Task: estimate the MACE-MPA-0 (machine-learned potential) result for Na6OSI2 in Fm-3m.
Answer: G_VRH 15.15 GPa, E_VRH 37.08 GPa, elastic modulus C11 45.87 GPa, elastic modulus C12 10.65 GPa, elastic modulus C44 13.70 GPa and ν_VRH 0.224